Simulation summary

Task: estimate the GGA-PBEsol result for the (010) surface of PbCuF4 (C2/m) (11.5 Å film).
Answer: nearest-neighbor distance averaged over all atoms 1.992 Å, extent of the slab's atomic coordinates along the surface normal 10.54 Å and shortest interatomic contact 1.856 Å

Task: estimate the r2SCAN meta-GGA result for the Hf2Sn(101) surface (I4/mcm) (12.9 Å film).
Answer: nearest-neighbor distance averaged over all atoms 2.890 Å, extent of the slab's atomic coordinates along the surface normal 11.62 Å and shortest interatomic contact 2.829 Å

Q: What does HSE06 hybrid DFT give for the ordered Mg0.5Zn0.5O(100) surface (P4/nmm) (9.0 Å film)?
A: The nearest-neighbor distance averaged over all atoms is 2.034 Å, the extent of the slab's atomic coordinates along the surface normal is 7.478 Å and the shortest interatomic contact is 1.975 Å.

Task: estimate the HSE06+D3 result for a sheet of SSeZr (Pmn2_1) (1 layer).
Answer: nearest-neighbor distance averaged over all atoms 2.593 Å, geometric thickness (center to center of the outermost atoms) 3.188 Å, lattice constant a 3.727 Å and b-axis lattice constant 6.441 Å

Q: What does r2SCAN meta-GGA give for the (110) surface of La2IrPd (Fm-3m) (10.1 Å film)?
A: The nearest-neighbor distance averaged over all atoms is 2.880 Å, the extent of the slab's atomic coordinates along the surface normal is 7.834 Å and the shortest interatomic contact is 2.809 Å.

Task: estimate the GGA-PBEsol result for a (100) film of Al3Ge2Sc2 (about 10 Å thick (on the ordered crystal's own axes), with In for the outermost Al).
Answer: nearest-neighbor distance averaged over all atoms 2.675 Å, geometric thickness (center to center of the outermost atoms) 9.137 Å and distance from a substituted site to the nearest host atom in the film 2.822 Å

Task: estimate the r2SCAN meta-GGA result for the AgNi3Sn3(010) surface (Cm) (10.2 Å film).
Answer: nearest-neighbor distance averaged over all atoms 2.544 Å, extent of the slab's atomic coordinates along the surface normal 8.338 Å and shortest interatomic contact 2.488 Å

Q: What does GGA-PBEsol give for a (100) film of La2Pd2Sn (about 12 Å thick (on the ordered crystal's own axes), with Y for the outermost La)?
A: The nearest-neighbor distance averaged over all atoms is 2.865 Å, the geometric thickness (center to center of the outermost atoms) is 9.761 Å and the distance from a substituted site to the nearest host atom in the film is 2.798 Å.

Q: What does r2SCAN meta-GGA give for the In2NTi2(11-20) surface (R-3m) (10.9 Å film)?
A: The nearest-neighbor distance averaged over all atoms is 2.359 Å, the extent of the slab's atomic coordinates along the surface normal is 9.817 Å and the shortest interatomic contact is 1.936 Å.

Task: estimate the r2SCAN meta-GGA result for the B3IrNb(001) surface (Cmcm) (6.3 Å film).
Answer: nearest-neighbor distance averaged over all atoms 1.990 Å, extent of the slab's atomic coordinates along the surface normal 4.961 Å and shortest interatomic contact 1.737 Å

Task: estimate the r²SCAN+D3(BJ) result for a sheet of Te5Ti (Cmcm) (1 layer).
Answer: nearest-neighbor distance averaged over all atoms 2.827 Å, geometric thickness (center to center of the outermost atoms) 5.035 Å, lattice constant a 3.891 Å and b-axis lattice constant 13.71 Å

Task: estimate the r2SCAN meta-GGA result for the (11-20) surface of SrZnGa (P63/mmc) (6.8 Å film).
Answer: nearest-neighbor distance averaged over all atoms 2.777 Å, extent of the slab's atomic coordinates along the surface normal 4.411 Å and shortest interatomic contact 2.494 Å

Task: estimate the r2SCAN meta-GGA result for the (100) surface of CaRu2CP (Cmcm) (7.5 Å film).
Answer: nearest-neighbor distance averaged over all atoms 2.098 Å, extent of the slab's atomic coordinates along the surface normal 5.895 Å and shortest interatomic contact 1.814 Å

Q: What does r2SCAN meta-GGA give for the (001) surface of rock-salt InAs (Fm-3m) (11.3 Å film)?
A: The nearest-neighbor distance averaged over all atoms is 2.784 Å, the extent of the slab's atomic coordinates along the surface normal is 8.628 Å and the shortest interatomic contact is 2.783 Å.

Task: estimate the r2SCAN meta-GGA result for the AuInZr(110) surface (F-43m) (15.9 Å film).
Answer: nearest-neighbor distance averaged over all atoms 2.774 Å, extent of the slab's atomic coordinates along the surface normal 13.73 Å and shortest interatomic contact 2.739 Å

Task: estimate the r2SCAN meta-GGA result for the (101) surface of V8Au (I4/mmm) (5.8 Å film).
Answer: nearest-neighbor distance averaged over all atoms 2.419 Å, extent of the slab's atomic coordinates along the surface normal 4.329 Å and shortest interatomic contact 2.297 Å

Task: estimate the r2SCAN meta-GGA result for the Pd5Se(010) surface (C2/m) (4.3 Å film).
Answer: nearest-neighbor distance averaged over all atoms 2.505 Å, extent of the slab's atomic coordinates along the surface normal 2.340 Å and shortest interatomic contact 2.460 Å

Q: What does r2SCAN meta-GGA give for the orthorhombic NbO3Sr(100) surface (11.3 Å film)?
A: The nearest-neighbor distance averaged over all atoms is 2.088 Å, the extent of the slab's atomic coordinates along the surface normal is 10.47 Å and the shortest interatomic contact is 1.841 Å.

Q: What does GGA-PBEsol give for a (100) film of C4Hf5N (about 11 Å thick ({310} on the underlying cubic axes), with O for the outermost C)?
A: The nearest-neighbor distance averaged over all atoms is 2.176 Å, the geometric thickness (center to center of the outermost atoms) is 10.06 Å and the distance from a substituted site to the nearest host atom in the film is 2.221 Å.

Q: What does GGA-PBEsol give for the (001) surface of LuVO4 (P2/c) (5.1 Å film)?
A: The nearest-neighbor distance averaged over all atoms is 1.802 Å, the extent of the slab's atomic coordinates along the surface normal is 4.459 Å and the shortest interatomic contact is 1.688 Å.

Task: estimate the r2SCAN meta-GGA result for the Ni2P2Sr(100) surface (I4/mmm) (3.9 Å film).
Answer: nearest-neighbor distance averaged over all atoms 2.301 Å, extent of the slab's atomic coordinates along the surface normal 2.847 Å and shortest interatomic contact 2.141 Å

Task: estimate the r2SCAN meta-GGA result for the Ag2Ga9Mg3(100) surface (C2/m) (12.0 Å film).
Answer: nearest-neighbor distance averaged over all atoms 2.660 Å, extent of the slab's atomic coordinates along the surface normal 10.76 Å and shortest interatomic contact 2.486 Å

Task: estimate the r2SCAN meta-GGA result for the Sb2Ti5Zn(100) surface (I4/mcm) (10.4 Å film).
Answer: nearest-neighbor distance averaged over all atoms 2.670 Å, extent of the slab's atomic coordinates along the surface normal 8.966 Å and shortest interatomic contact 2.585 Å

Task: estimate the GGA-PBEsol result for a (10-10) film of CrPPd (about 11 Å thick, with Mn for the outermost Cr).
Answer: nearest-neighbor distance averaged over all atoms 2.379 Å, geometric thickness (center to center of the outermost atoms) 9.351 Å and distance from a substituted site to the nearest host atom in the film 2.381 Å